First-principles data

Within DFT (r2SCAN), CaZr2TeO8 (space group Cmmm) is found to have a calculated least direct gap of 3.21 eV and a calculated band gap with spin-orbit coupling of 2.85 eV.